DFT results

| compound | symmetry | system | functional | length of lattice vector a [Å] | cell length c [Å] | ρ [g/cm³] | mean NN distance [Å] | minimum first-shell distance around Si [Å] | longest Si–neighbour distance in the first coordination sphere [Å] |
|---|---|---|---|---|---|---|---|---|---|
| Ga4PbSi | R3m | -1% uniaxial strain along [0001] | DFT-PBEsol | 3.911 | 28.16 | 6.866 | 2.682 | 2.578 | 2.667 |